| formula | space group | case | theory | remark | result |
|---|---|---|---|---|---|
| C54-TiSi₂ | - | Sc-for-Ti substitution | PBEsol | not checked against measurements | change in defect formation energy at -1.5% volumetric strain under hydrostatic deformation 89 meV; change in defect formation energy at +1.5% volumetric strain under hydrostatic deformation -88 meV; change in defect formation energy at -2% biaxial strain in the (001) plane 180 meV; change in defect formation energy at +2% biaxial strain in the (001) plane -164 meV; change in defect formation energy at -1% strain under uniaxial stress along [100] 38 meV; change in defect formation energy at +1% strain under uniaxial stress along [100] -37 meV |
| Ge cluster model GeH₂(OH)-GeH₃ undergoing Ge-Ge oxidation by HO₂⁻ in water | - | 3 additional explicit water molecules, 1 M etchant, single-step oxidation | ωB97M-V/C-PCM//B3LYP-D4 | this method missed its lab check; the change with temperature is unreliable; ωB97M-V's barriers for Ge and SiGe are far above those from measured etch rates | log10 k (Eyring, per bond, k in s⁻¹, 80 °C, 1 M etchant) 1.3 |
| Ru impurity at the bcc-Mo Σ19(116)[11̄0] STGB | - | one solute per 0.61 nm² of boundary area | PBEsol | the same calculation in r2SCAN missed its lab check | impurity segregation energy from substitutional solution in bulk molybdenum, energetically most favourable site (negative if bound) -1.11 eV |
| Σ5 (310)[001] symmetric tilt GB in CsCl-type RuAl with Sn on Al sites | - | number of solute atoms per unit GB area = 3.55 nm⁻² | r²SCAN + Landauer transport | this method missed its lab check on pure metals' clean boundaries; may not be converged | excess specific resistance relative to the clean boundary 0.060 fΩ m²; RA product 2.45 fΩ m²; 1 − T̄ (T̄ = mean electron transmission probability) 76.2 %; G/A (Landauer) 0.3108 ×10¹⁵ S/m² |
| alpha-quartz SiO₂ | - | Ge-for-Si substitution neighboring a missing Si atom, charge 0, atom: Si with 4 O at 1.62 to 1.65 Å, 3.6 Å from the defect | r2SCAN | - | QTAIM atomic charge of Si in the ground state 3.26 e; Si Bader charge variation ΔQ with respect to the perfect lattice 0.00 e |
| a-In–Ga–Zn–O with cation ratio In:Ga:Zn = 10:1:1 | - | O atom (bonded to 3 In and 1 Ga; 2.80 Å from the defect) at an O vacancy (charge +2; the missing O was bonded to 2 In, 1 Ga and 1 Zn; nearest metals Zn at 1.9 Å, In at 2.3 Å, In at 2.5 Å, Ga at 2.5 Å and Ga at 3.6 Å) | r2SCAN | not checked against measurements; a learned potential made the glass; without the cell's charged background, about 0.2 eV higher per unit of positive charge; with the core hole its sign may differ | initial-state ΔBE(O 1s) vs. the O mean in the defect-free film 0.40 eV; O 1s binding energy shift in the initial-state approximation, relative to the same atom without the defect 0.34 eV |
| HNMe2 adsorbed on bare β-Ga2O3(010) | - | coverage 0.73 per nm², intact | r²SCAN+rVV10 | the surface is metastable, as it has a lower form | slab deformation energy 0.41 eV; molecular deformation energy on adsorption 0.08 eV; interaction term of the adsorption energy, with adsorbate and surface in their deformed geometries -2.82 eV; Ec^nl contribution to E_ads -0.29 eV |
| Pca2_1 HfO₂ (011) slab in vacuum (8 cation layers) | - | polar axis ∥ c, double-sided HF adsorption at 1 per 37 Å² per face | r²SCAN+rVV10 | not checked against measurements; it may have no barrier to the lower form; only metastable | relative change in interlayer spacing from the bulk value for cation layers 7 and 8 (layer 1 at the positive face of the polarisation) -11.0 % |
| reaction of adsorbed NH₃ with adsorbed I to produce adsorbed NH₂ and HI on the Mo/N-terminated (001) surface of β-Mo₂N | - | - | harmonic transition-state theory on RPBE//rev-vdW-DF2 | - | log10(k_rev/s⁻¹) at 300 °C, per site at unit coverages 11.8 |
| a-In–Ga–Zn–O with cation ratio In:Ga:Zn = 1:1:2 | - | In atom (bonded to 5 O; 2.77 Å from the defect) at interstitial H (charge +1; as a hydroxyl; nearest metals Zn at 2.2 Å, Zn at 2.5 Å, In at 2.6 Å, In at 2.8 Å and In at 2.8 Å) | HSE06 on r²SCAN geometries | such values missed their lab check, which had only other elements; a learned potential made the glass | C_Q(¹¹⁵In) -304 MHz |
| β-phase Si₃N₄(0001) covered by 6.0 OH and 6.0 NH per nm² | - | reaction O-H* + RuO4 → O-RuO3(OH)*, 1.50 nm² surface unit cell, gas-phase pressure of 10 Pa | transition-state theory on rev-vdW-DF2//r²SCAN+rVV10 | this method missed its lab check on sticking probabilities; the slab has a lower form | Arrhenius activation energy of the reaction from the adsorbed state at 250 °C 1.09 eV; decadic logarithm of the rate coefficient in s⁻¹ for reaction out of the adsorbed state at 250 °C 1.8; log10 of the backward rate constant (s⁻¹) at 250 °C 11.9; log10(forward TOF / s⁻¹) at 250 °C, without the back reaction -7.2 |
| gaseous GeMe3(acac) | - | name: (acetylacetonato)trimethylgermane | ωB97M-V//ωB97X-D3(BJ) | - | cation relaxation energy, E(relaxed) − E(at neutral geometry), for a cation in loosely bound fragments -0.87 eV |
| wurtzite GaN co-doped with Be on 8.33% of cation sites and O on 8.33% of anion sites | - | cell and ions relaxed to zero stress, single Ga₄₄Be₄N₄₄O₄ SQS cell | PBEsol | the same calculation in r2SCAN+rVV10 missed its lab check | high-frequency dielectric constant perpendicular to the c axis 5.63; εzz^∞ (z ∥ c) 5.80 |
| β-ZrF₄ (100) surface | - | ligand transfer F* + CCl4 → Cl* + CFCl3, which hands Cl to a top Zr atom (originally bonded to 6 F), surface area of 1.54 nm² per cell | RPBE//r²SCAN+rVV10 | r2SCAN+rVV10 missed its lab check on barriers | barrier height measured from the adsorbed state 0.64 eV; transition state energy with respect to the separated reactants 1.34 eV; backward barrier from an intermediate 0.03 eV; largest cumulative energy rise from any state to a later one on the reaction and desorption pathway 1.34 eV |
| aqueous cleavage of the Si-H bond of Si(SiH3)(PH2)(OH)-H (a cluster model of silicon with phosphorus) by HF | - | extra explicit waters: 3, etchant: 1 M, mechanism: associative | DLPNO-CCSD(T)/CBS//B3LYP-D4 plus ωB97M-V/SMD solvation | this method missed its lab check | ΔG of the reactant complex vs. separated reactants (25 °C) 26.6 kJ mol⁻¹; ΔG of the adduct intermediate with respect to the separate reactants at 25 °C 62.3 kJ mol⁻¹; free energy of the Si–H cleavage/H-transfer transition state TS2 at 25 °C relative to the reactants at infinite separation 75.0 kJ mol⁻¹; Gibbs free energy of the product complex relative to the separated reactants at 25 °C -77.7 kJ mol⁻¹ |
| F-43m GaAs containing 6.9×10²⁰ cm⁻³ of N_As defects (3.12% of As sites) | - | neutral dopants in a periodic supercell, undoped r2SCAN lattice parameters | r2SCAN | - | average relative change in lattice parameter for an unconstrained cell -0.647 %; Δa/a per unit doping concentration -9.43 Å3 |
| the reaction CH3C(CH2)(O)C(CH)CH2* + O* → CH3C(CH)(O)C(CH)CH2* + OH* on Ru(10-11) | - | - | harmonic transition-state theory on RPBE//rev-vdW-DF2 | - | log10 of the site-normalized forward rate constant in s⁻¹ at unit coverages, 200 °C -2.7; log10 of the site-normalized forward rate constant in s⁻¹ at unit coverages, 300 °C 0.1; log10 of the site-normalized forward rate constant in s⁻¹ at unit coverages, 400 °C 2.0; log10(k_rev/s⁻¹) at 300 °C, per site at unit coverages 6.0 |
| fluorine substituting for oxygen in amorphous indium gallium zinc oxide (In:Ga:Zn = 2:2:1) | - | EF = EC, μ = ½E(F₂) and ½E(O₂), site with original d(O–Ga) = 1.83 Å, d(O–Zn) = 1.99 Å, d(O–In) = 2.18 Å | HSE06 (relaxed in HSE06) | a learned potential made the glass; not checked against measurements; one site in one model | formation energy in charge state +1 -1.30 eV; formation energy in charge state -1 0.57 eV |
| gaseous SnCl2(OEt)⁻ | - | singlet, anion of: dichloro(ethoxo)tin | ωB97X-D3(BJ) | - | Sn(center)–Cl(ligand) distance 2.482 angstrom; Sn–O interatomic distance 2.017 angstrom; Cl–Sn–Cl angle 95 deg; smallest Cl–Sn–O valence angle 95 deg; maximum Cl-Sn-O angle 96 deg |
| clean NiSi(010) (Pnma setting, b the shortest axis) | - | Xe atom (bonded to Ni of the surface) of reacted XeF2 (split into Xe (on Ni) and 2 × F (on Si)), adsorbate coverage of 0.89 per nm² | RPBE ΔSCF on r²SCAN+rVV10 geometries | its lab check passed, but had no case like this; the thin slab distorts; the surface is metastable, as it has a lower form; other products may be lower | BE(Xe 3d5/2) relative to the Fermi edge with single-line experimental calibration 670.23 eV |
| amorphous In-Ga-Zn oxide (In:Ga:Zn = 2:1:1) | - | O atom (bonded to 2 In and 2 Zn at 1.99 to 2.18 Å), defect-free, quenched sample 5 | HSE06 on r²SCAN geometries | such values missed their lab check; a learned potential made the glass | electric quadrupole coupling constant C_Q of the O-17 nucleus -1.72 MHz |
| AsH₃ adsorbed on bare rutile-phase SnO₂(110) | - | coverage 0.78 per nm², reacted: split into AsH2 (on O) and H (on O), 1 As-H bond opened | RPBE-D3//r²SCAN+rVV10 | not checked against measurements; electrons probably enter the slab's conduction band, so it's sensitive to the cell and method; depends on the slab's thickness; other products may be lower | reactive adsorption energy relative to the gas-phase molecule (negative = exothermic) -1.91 eV |
| Ta(NtBu)(NEt2)3 adsorbed on a free monolayer of MoS2 | - | not dissociated, surface concentration 0.72E14 cm-2 | rev-vdW-DF2//r²SCAN+rVV10 | not checked against measurements | adsorption energy E_ads (negative = exothermic) -0.99 eV |
| RhH adsorbed on Si-terminated MnP-type RhSi(011) (axes b < a < c) | - | - | rev-vdW-DF2 | - | net charge of the adsorbed species by Bader analysis -0.79 e; adsorbate-induced work function change, one adsorbate per 1.58 nm² 0.01 eV; highest unscaled harmonic adsorbate frequency ω_max 1532 cm⁻¹ |
| Cl⁻ + MoCl₃Br⁺ ion-pair channel of gas-phase MoCl₄Br under electron impact | - | - | B2GP-PLYP-D3(BJ)//ωB97X-D3(BJ) | not checked against measurements | thermochemical threshold at 0 K 6.99 eV |
| Cu | Fm3̄m, cubic | vacancy-trapped fluorine, F neighboring 12 Cu, incl. vacancy formation, μ_F from HF with H₂ as product | RPBE on rescaled r²SCAN geometries | not checked against measurements | solution energy without ZPE correction 2.20 eV |
| clean Al(111) surface after uptake of 7.3 S atoms/nm² | - | surface area of 0.83 nm² per cell | RPBE//r²SCAN+rVV10 | a rebuilt layer, which a real surface needn't reach; r2SCAN+rVV10 missed its lab check on level shifts | work function 4.75 eV; Φ(modified) − Φ(unmodified) 0.73 eV |
| boron–argon neutral-atom pair in isolation | - | lowest-energy electronic solution found, vs. two non-interacting atoms | scalar-relativistic CCSD(T) | not checked against measurements | interaction potential at an internuclear distance of 2.2 Å 0.586 eV; interaction potential at an internuclear distance of 2.4 Å 0.318 eV; interaction potential at an internuclear distance of 2.6 Å 0.158 eV; interaction potential at an internuclear distance of 2.8 Å 0.069 eV; interaction potential at an internuclear distance of 3 Å 0.022 eV |
| reaction Rh(acac)3(g) + 12 O2(g) → Rh(s) + 15 CO2(g) + 21/2 H2(g) | - | acac: acetylacetonate | r²SCAN+rVV10//rev-vdW-DF2 | this method missed its lab check, putting depositions too far uphill | electronic energy change of the reaction, ΔE -43.39 eV; reaction Gibbs energy at 200 °C with all gaseous species at partial pressures of 1 bar -52.41 eV; reaction Gibbs energy at 300 °C with all gaseous species at partial pressures of 1 bar -53.91 eV; reaction Gibbs energy at 400 °C with all gaseous species at partial pressures of 1 bar -55.45 eV |
| bare a-InGaZnO₄ surface | - | F atom (in a molecule with no bond to the surface; bonded to Cl; 2.0 Å above the adsorbate-free surface's top heavy atom) of intact adsorbed ClF3, adsorbate coverage of 0.86 per nm² | HSE06 ΔSCF on r²SCAN+rVV10 geometries | not checked against measurements; one small patch, and a learned potential made the glass; partly dissociated, with a bond stretched by over 18%; at best metastable, as a reacted form is lower; less sure, as electrons probably drifted into a level that the hole pulls down; a charge-transfer final state, so the main line may lie higher | shift in fluorine 1s binding energy from that of fluorine bonded to chlorine at a distance of 1.61 Å in ClF₃ vapour -4.06 eV |
| TiNCl₃ adsorbate on the N/Ti-terminated TiN(100) facet | - | - | optB88-vdW//rev-vdW-DF2 | the same calculation in rev-vdW-DF2 missed its lab check | formation energy relative to Ti(s), HCl(g), NH₃(g) and H₂(g) -7.10 eV |
| homogeneous gas reaction Al(C₂H₅)₃ + OH → Al(CH₃CH)(C₂H₅)₂ + H₂O (abstraction route) | - | - | transition-state theory with Eckart tunneling on ωB97M-V//ωB97X-D3(BJ) | in ωB97M-V at 300 °C it's limited by collisions, so only an upper bound; overstated, as the saddle lies below the reactants; the pair may be trapped as a complex | log10(k∞/k_coll) at 100 °C 0.0; log10(k∞/k_coll) at 200 °C 0.0; log10(k∞/k_coll) at 300 °C 0.0; log10(k∞/k_coll) at 400 °C 0.0 |